Calculated properties

Ca3Pd4Bi2 [C2/m] by r²SCAN => Ca 3d contribution to N(E_F) in states per eV per Ca atom 0.15, Pd 4d contribution to N(E_F) in states per eV per Pd atom 0.18, Bi 6s contribution to N(E_F) in states per eV per Bi atom 0.013, Bi 6p contribution to N(E_F) in states per eV per Bi atom 0.38
AgZrSc [Cmcm] by r²SCAN => Sc 3d contribution to N(E_F) in states per eV per Sc atom 1.16, Zr 4d contribution to N(E_F) in states per eV per Zr atom 0.89, Ag 4d contribution to N(E_F) in states per eV per Ag atom 0.076
Ga5InAg6 [C2/m] by r²SCAN => Ag 4d contribution to N(E_F) in states per eV per Ag atom 0.058, In 5s contribution to N(E_F) in states per eV per In atom 0.10, In 5p contribution to N(E_F) in states per eV per In atom 0.32, Ga 4s contribution to N(E_F) in states per eV per Ga atom 0.11, Ga 4p contribution to N(E_F) in states per eV per Ga atom 0.37
ZrY2Te4 [C2/m] by r2SCAN+rVV10 => Y 4d contribution to N(E_F) in states per eV per Y atom 0.23, Zr 4d contribution to N(E_F) in states per eV per Zr atom 0.61, Te 5s contribution to N(E_F) in states per eV per Te atom 0.001, Te 5p contribution to N(E_F) in states per eV per Te atom 0.037